First-principles data

- ZnC4O4·2H2O in C2/c: r²SCAN + spin-orbit coupling valence spin splitting 0.00 meV, valence spin splitting coefficient α 0.00 eV Å, conduction spin splitting 0.00 meV, conduction spin splitting coefficient α 0.00 eV Å
- NaO4PRa in P3m1: r²SCAN + spin-orbit coupling valence spin splitting 0.00 meV, conduction spin splitting 0.00 meV
- Br2Cs6H3I in C2/m: r²SCAN + spin-orbit coupling valence spin splitting 0.00 meV, valence spin splitting coefficient α 0.00 eV Å, conduction spin splitting 0.00 meV, conduction spin splitting coefficient α 0.00 eV Å
- Ba(N3)Br in P21/m: r²SCAN + spin-orbit coupling valence spin splitting 0.00 meV, valence spin splitting coefficient α 0.00 eV Å, conduction spin splitting 0.00 meV, conduction spin splitting coefficient α 0.00 eV Å
- C11H16O5 in P-1: r²SCAN + spin-orbit coupling valence spin splitting 0.00 meV, valence spin splitting coefficient α 0.00 eV Å, conduction spin splitting 0.00 meV, conduction spin splitting coefficient α 0.00 eV Å
- HgNa2S4Si in I-4: r²SCAN + spin-orbit coupling valence spin splitting 6 meV, valence spin splitting coefficient α 0.12 eV Å, conduction spin splitting 0.00 meV
- CsLaO2 in P63/mmc: r²SCAN + spin-orbit coupling valence spin splitting 0.00 meV, valence spin splitting coefficient α 0.00 eV Å, conduction spin splitting 0.00 meV, conduction spin splitting coefficient α 0.00 eV Å
- HgC4N2H4Br2 in C2/m: r²SCAN + spin-orbit coupling valence spin splitting 0.00 meV, valence spin splitting coefficient α 0.00 eV Å, conduction spin splitting 0.00 meV, conduction spin splitting coefficient α 0.00 eV Å
- C12H17NO2S4 in P-1: r²SCAN + spin-orbit coupling valence spin splitting 0.00 meV, valence spin splitting coefficient α 0.00 eV Å, conduction spin splitting 0.00 meV, conduction spin splitting coefficient α 0.00 eV Å
- Br8Ga2Pb in C2/m: r²SCAN + spin-orbit coupling valence spin splitting 0.00 meV, valence spin splitting coefficient α 0.00 eV Å, conduction spin splitting 0.00 meV, conduction spin splitting coefficient α 0.00 eV Å
- O6Ti2Zr in Cm: r²SCAN + spin-orbit coupling valence spin splitting 0.00 meV, conduction spin splitting 0.00 meV
- C24H30CdN4O10S2 in C2: r²SCAN + spin-orbit coupling valence spin splitting 0.00 meV, conduction spin splitting 0.00 meV
- F3KTl2 in Immm: r²SCAN + spin-orbit coupling valence spin splitting 0.00 meV, valence spin splitting coefficient α 0.00 eV Å, conduction spin splitting 0.00 meV, conduction spin splitting coefficient α 0.00 eV Å
- trichloroethane (C2H3Cl3) in P21/c: r²SCAN + spin-orbit coupling valence spin splitting 0.00 meV, valence spin splitting coefficient α 0.00 eV Å, conduction spin splitting 0.00 meV, conduction spin splitting coefficient α 0.00 eV Å
- RbSeTl in P3m1: r²SCAN + spin-orbit coupling valence spin splitting 130 meV, conduction spin splitting 66 meV, conduction spin splitting coefficient α 0.88 eV Å
- CaTa2O6 in C2/m: r²SCAN + spin-orbit coupling valence spin splitting 0.00 meV, valence spin splitting coefficient α 0.00 eV Å, conduction spin splitting 0.00 meV, conduction spin splitting coefficient α 0.00 eV Å
- GePtSe in Pca21: r²SCAN + spin-orbit coupling valence spin splitting 57 meV, conduction spin splitting 81 meV
- sodium aluminium hydride (NaAlH4) in Cmcm: r²SCAN + spin-orbit coupling valence spin splitting 0.00 meV, valence spin splitting coefficient α 0.00 eV Å, conduction spin splitting 0.00 meV, conduction spin splitting coefficient α 0.00 eV Å
- CsF6GeRb in P312: r²SCAN + spin-orbit coupling valence spin splitting 0.00 meV, conduction spin splitting 0.00 meV
- ScIn(PO4)2 in I-4m2: r²SCAN + spin-orbit coupling valence spin splitting 0.00 meV, conduction spin splitting 0.00 meV
- BaBr6NaY in P-31c: r²SCAN + spin-orbit coupling valence spin splitting 0.00 meV, valence spin splitting coefficient α 0.00 eV Å, conduction spin splitting 0.00 meV, conduction spin splitting coefficient α 0.00 eV Å
- Al4Lu2O15Sr6 in C2: r²SCAN + spin-orbit coupling valence spin splitting 12 meV, conduction spin splitting 0.00 meV
- Al2MgTe4 in I-42m: r²SCAN + spin-orbit coupling valence spin splitting 0.00 meV, valence spin splitting coefficient α 0.07 eV Å, conduction spin splitting 0.00 meV, conduction spin splitting coefficient α 0.25 eV Å
- KNaO in P4/nmm: r²SCAN + spin-orbit coupling valence spin splitting 0.00 meV, valence spin splitting coefficient α 0.00 eV Å, conduction spin splitting 0.00 meV, conduction spin splitting coefficient α 0.00 eV Å
- CdNa2O6Pt2 in C2/m: r²SCAN + spin-orbit coupling valence spin splitting 0.00 meV, valence spin splitting coefficient α 0.00 eV Å, conduction spin splitting 0.00 meV, conduction spin splitting coefficient α 0.00 eV Å
- C8H18Cl2N6O4Pt in P-1: r²SCAN + spin-orbit coupling valence spin splitting 0.00 meV, valence spin splitting coefficient α 0.00 eV Å, conduction spin splitting 0.00 meV, conduction spin splitting coefficient α 0.00 eV Å
- LiRbSe3Zr in P21/m: r²SCAN + spin-orbit coupling valence spin splitting 0.00 meV, valence spin splitting coefficient α 0.00 eV Å, conduction spin splitting 0.00 meV, conduction spin splitting coefficient α 0.00 eV Å
- Al2H3O7V in C2/m: r²SCAN + spin-orbit coupling valence spin splitting 0.00 meV, valence spin splitting coefficient α 0.00 eV Å, conduction spin splitting 0.00 meV, conduction spin splitting coefficient α 0.00 eV Å
- Hf3K10Mo12O48Pb in R-3: r²SCAN + spin-orbit coupling valence spin splitting 0.00 meV, valence spin splitting coefficient α 0.00 eV Å, conduction spin splitting 0.00 meV, conduction spin splitting coefficient α 0.00 eV Å
- C7H3O2N2Cl in P-1: r²SCAN + spin-orbit coupling valence spin splitting 0.00 meV, valence spin splitting coefficient α 0.00 eV Å, conduction spin splitting 0.00 meV, conduction spin splitting coefficient α 0.00 eV Å
- BiInSe5Sn2 in Cmc21: r²SCAN + spin-orbit coupling valence spin splitting 54 meV, conduction spin splitting 140 meV, conduction spin splitting coefficient α 1.4 eV Å
- Ba2GeO2S2 in P21/m: r²SCAN + spin-orbit coupling valence spin splitting 0.00 meV, valence spin splitting coefficient α 0.00 eV Å, conduction spin splitting 0.00 meV, conduction spin splitting coefficient α 0.00 eV Å